a-SiO2 with F at an areal density of 4.1 × 10¹⁴ cm⁻², etch step (*O)SiF3 + HCl(g) → *OH + SiClF3(g) (HCl breaking the last Si-O back bond; once the site has reacted with 1 HF), reacting Si initially has nearest neighbors F at 1.56, 1.57 and 1.57 Å and O at 1.61 Å and loses its bond to the one at 1.61 Å, 1.45 nm² cell | HSE06-D3(BJ)//r2SCAN+rVV10 (remark: one edge is a state of the slab's back; one patch of a glass that a learned potential made; one site of one small amorphous model; the surface is metastable, as it has a lower form) | calculated electronic band gap of the thin slab prior to the step, with surface states included: 7.62 eV | vacuum-aligned HOMO level of the starting slab: -9.85 eV | E_LUMO − E_vac of the slab before reaction: -2.23 eV | calculated electronic gap of the thin slab model at the TS geometry, counting surface states: 6.61 eV | calculated HOMO–LUMO gap of the thin slab after the step (including surface states, any gaseous product removed): 7.56 eV | slab HOMO energy vs. vacuum after reaction, with any gas-phase product removed: -9.90 eV
H-terminated Si(111) (one H per surface Si atom), reaction Si-H* + SiH2(NEt2)2 → Si-SiH2(NEt2)* + HNEt2 (ligand exchange on a hydrogen-ended surface), simulation box cross-sectional area: 1.15 nm2 | HSE06-D3(BJ)//r2SCAN+rVV10 (remark: its k-points omit Γ, so the gap may be too wide) | calculated thin-slab band gap with surface states for the starting surface: 1.85 eV | vacuum-referenced highest occupied level of the unreacted slab: -5.28 eV | vacuum-referenced LUMO level of the slab prior to the reaction: -3.43 eV | calculated HOMO–LUMO gap of the thin slab after reaction (including surface states, any gaseous by-product removed): 1.85 eV | slab HOMO energy vs. vacuum after reaction (any gas-phase product removed): -4.92 eV | position of the reacted slab's lowest empty electronic state relative to E_vac after release of any product gas: -3.07 eV
hydroxylated monoclinic HfO2(001), with 7.6 bridging OH per nm², reaction O-H* + ZrCl4 → O-ZrCl3* + HCl (first ligand exchange), 1.06 nm² cell | HSE06-D3(BJ)//r2SCAN+rVV10 | calculated thin-slab band gap with surface states for the starting surface: 5.93 eV | vacuum-referenced highest occupied level of the unreacted slab: -7.85 eV | vacuum-referenced LUMO level of the slab prior to the reaction: -1.92 eV | calculated E_gap (thin slab, incl. surface states, TS): 5.30 eV | calculated HOMO–LUMO gap of the thin slab after reaction (including surface states, any gaseous by-product removed): 5.74 eV | slab HOMO energy vs. vacuum after reaction (any gas-phase product removed): -8.71 eV
amorphous Si3N4 with 4.3 NH2 and 4.3 NH per nm², etch step (*N)3Si(NH2) + HCl(g) → (*N)3SiCl + NH3(g) (HCl replacing NH2), at the Si that starts bonded to N at 1.73, N at 1.73, N at 1.79 and N at 1.79 Å, whose 1.73 Å bond breaks, 1.16 nm² cell | HSE06-D3(BJ)//r2SCAN+rVV10 (remark: its edge-sharing tetrahedra may be unusually reactive; one patch of a glass that a learned potential made; one site of one small amorphous model; the surface is metastable, as it has a lower form) | calculated HOMO–LUMO gap of the thin slab after the step (including surface states, any gaseous product removed): 4.58 eV | slab HOMO energy vs. vacuum after reaction, with any gas-phase product removed: -5.63 eV | bottom of the slab's unoccupied states relative to vacuum at the end of the step, with any evolved gas removed: -1.05 eV